Task: estimate the PET-MAD-S 1.6 (machine-learned potential) result for Hg3Cd3Se2Te4 in P3m1 (remark: without LO-TO splitting).
Answer: highest optical phonon frequency at Γ 182 1/cm

Task: estimate the r²SCAN result for IrAl2 in P4/mmm (+2% biaxial strain in the (001) plane).
Answer: density of electronic states g(E) within roughly 0.2 eV on either side of the Fermi level 0.273 states/eV per atom and average vF 9.457 10⁵ m/s

Task: estimate the PET-OMat-S (machine-learned potential) result for wurtzite AlN (under uniaxial strain of +2% in the [0001] direction, other dimensions fixed).
Answer: lowest zone-center optical phonon frequency (negative if imaginary) 234.8 1/cm

Q: What does GGA-PBEsol give for Nb2LiKO6 in C2 (under biaxial strain of +2.4% in the (001) plane, other dimensions fixed) (remark: doubtful)?
A: The orientationally averaged effective hole mass (harmonic average) is 1.951 m₀.